First-principles data

Task: estimate the PBEsol + Landauer transport result for the metal stack of fcc Cu(111), 2 atomic planes of hexagonal close-packed Ru(0001), and fcc Cu(111) (films in order from the bottom, supercell of 13/12/13 surface cells, strained ≤ 1.8% to match, close-packed rows of each film at 16° then 16° to those of the film below, no misorientation between the two leads) (remark: the same calculation in r2SCAN missed its lab check on sharp joins of pure metals; an idealized interface).
Answer: RA product 0.491 fΩ m², mean electron reflection probability 35.3 % and area-normalized Landauer conductance 0.7188 ×10¹⁵ S/m²